First-principles data

[r²SCAN+U] monoclinic thallium copper oxide TlCuO in P21/c, #14: mean atomic volume = 19 Å³ per atom
[r²SCAN+rVV10] triclinic (C2H6)(CH4)(HCl)2(PBrF2) in P1, #1, (100) facet: specific surface energy = 0.1 J m⁻²
[r²SCAN] calcite-type aluminium orthoborate, temperature: 300: r2SCAN-BTE phonon thermal conductivity at room temperature, maximised over all directions = 45.21 W m-1 K-1, average LTC at room temperature excluding isotope scattering, from r2SCAN Boltzmann transport calculations = 44.96 W m-1 K-1, relative weight of four-phonon processes in the scattering of heat-conducting phonons at room temperature (r2SCAN Boltzmann transport) = 3.0 %, phonon mean free path at 50% cumulative lattice thermal conductivity at room temperature (BTE, r2SCAN) = 36.7 nm, κL along a at room temperature (BTE, r2SCAN) = 45.21 W m-1 K-1, b-axis lattice thermal conductivity at room temperature from the Boltzmann transport equation with r2SCAN = 45.21 W m-1 K-1
[HSE06, with r²SCAN's spin-orbit correction] tetragonal CdZnGe2As4 in I-4, #82, wavelength: 850, thickness: 800, diameter: 10, bias: 2.8, gap: HSE06, bands: hse06: calculated bandgap of the photodiode absorber = 0.72 eV
[r²SCAN] rhombohedral V2B2C in R-3m, #166: formation enthalpy = -0.6 eV per atom
[GGA-PBEsol] orthorhombic aluminum chromium nitride Al2CrN3 in Cmc21, #36 (remark: the magnetic order is undecided): magnetization M = 0.5 Bohr magnetons per atom
[r²SCAN] orthorhombic Zn5O4F2 in Amm2, #38: mean atomic volume = 13 Å³ per atom
[HSE] LiCdTiNbO6 in Pc: magnetization M = 0.0 Bohr magnetons per atom